Calculated properties

MnFeCl₄ (C2/m) / r2SCAN+U+rVV10 / bulk/shear modulus ratio 3.36 / longitudinal sound velocity vL 3.34 km/s / vt 1.54 km/s / average speed of sound 1.73 km/s / Debye temperature 184 K / amorphous limit of the lattice thermal conductivity 0.45 W/m-K
GaTh₅Se₄ (I4/m) / r2SCAN+rVV10 / unscreened free-carrier plasma energy ħω_p 3.83 eV / smallest eigenvalue of the unscreened plasma frequency tensor 3.23 eV / lowest plasmon energy 13.34 eV / −Re(ε)/Im(ε) at a wavelength of 633 nm 0.44 / percentage of solar radiation absorbed by an opaque slab 41 % / luminous transmittance of a 10 nm thick film 46 %
RbLuSe₄ (P4/nbm) / r2SCAN+rVV10 shifted to the HSE06 gap / refractive index extrapolated to infinite wavelength 2.62 / high-frequency dielectric constant ε∞ 6.87 / refractive index n (λ = 589 nm) 2.91 / birefringence Δn at long wavelengths 0.589 / birefringence value (Δn) at λ = 589 nm 0.829 / direct absorption onset at α = 1 μm⁻¹ 2.48 eV
Ti2ZnSn (I4/mmm) / r²SCAN / E_form -0.33 eV atom⁻¹
La₂B₈O₁₅ (P2/c) / r²SCAN / ΔE(VB1–VB2) 0.13 eV
Pd6Ge2Sb (P-62m) / r²SCAN / E_form -0.46 eV atom⁻¹
Rb₃ScV₂O₈ (P3̄m1) / r²SCAN / me* in the ab plane 1.2 m₀ / electron mass parallel to the c-axis 3.8 m₀
ScZn₅ (C2/m) / r²SCAN / lightness in the CIE L*a*b* color space 79 / CIE 1976 a* coordinate 2 / CIELAB yellow-blue coordinate b* 1 / CIELAB chroma C* 2